- CH₃CH₂CCHCHCHCH adsorbed on the Co/Si termination of CoSi₂(110): rev-vdW-DF2 shortest C–Si bond length between adsorbate and surface 1.86 Å, shortest C–Co bond length between adsorbate and surface 2.07 Å, maximum C–C bond distance in the adsorbate 1.53 Å
- CH₂CHCH₂/NiSi(010) (Ni/Si-terminated, axis convention b < a < c): rev-vdW-DF2 shortest C–Si bond length between adsorbate and surface 1.92 Å, largest C-H bond length inside the adsorbate 1.14 Å, maximum C–C bond distance in the adsorbate 1.56 Å